Simulation summary

* isolated slab with 8 metal-atom layers built from bulk P21/c ZrO2 in the (110) orientation, with 1 × (3 O → 2 N) substitution on each surface per 39 Å² cell: r²SCAN+rVV10 (remark: not checked against measurements) mean cation Bader charge in cation layer 1 (counted from the surface, mean of both faces) 2.49 e, mean cation Bader charge in cation layer 2 (counted from the surface, mean of both faces) 2.55 e, mean cation Bader charge in cation layer 3 (counted from the surface, mean of both faces) 2.64 e, mean cation Bader charge in cation layer 4 (counted from the surface, mean of both faces) 2.67 e
* a free-standing (011) film of 8 cation layers cut from polar orthorhombic (Pca21) HfO2, polar axis c, with 2 H2O taken up on each face and 1 × (H⁺ taken off on the positive face and H⁺ added on the negative face) per 37 Å² cell: r²SCAN+rVV10 (remark: not checked against measurements) mean cation Bader charge in cation layer 1 (counted from the polarization's positive face) 2.63 e, mean cation Bader charge in cation layer 2 (counted from the polarization's positive face) 2.66 e, mean cation Bader charge in cation layer 3 (counted from the polarization's positive face) 2.66 e, mean cation Bader charge in cation layer 4 (counted from the polarization's positive face) 2.66 e, mean cation Bader charge in cation layer 5 (counted from the polarization's positive face) 2.66 e, mean cation Bader charge in cation layer 6 (counted from the polarization's positive face) 2.66 e
* a free-standing (111) film of 5 cation layers cut from monoclinic (P21/c) Hf0.5Zr0.5O2, Hf and Zr in alternate planes, at -3% biaxial strain, bare: r²SCAN+rVV10 (remark: not checked against measurements) mean cation Bader charge in cation layer 1 (counted from the face with the higher vacuum level) 2.63 e, mean cation Bader charge in cation layer 2 (counted from the face with the higher vacuum level) 2.67 e, mean cation Bader charge in cation layer 3 (counted from the face with the higher vacuum level) 2.67 e, mean cation Bader charge in cation layer 4 (counted from the face with the higher vacuum level) 2.67 e, mean cation Bader charge in cation layer 5 (counted from the face with the higher vacuum level) 2.63 e